Simulation summary

Task: estimate the rev-vdW-DF2//r2SCAN+rVV10 result for RuCpEt(CO)2 adsorbed on 4H-SiC(0001), with one OH on each top Si atom (coverage 1.02 per nm², intact) (remark: not checked against measurements; an idealized termination).
Answer: ΔE$_{ads}$ (negative means binding) -0.54 eV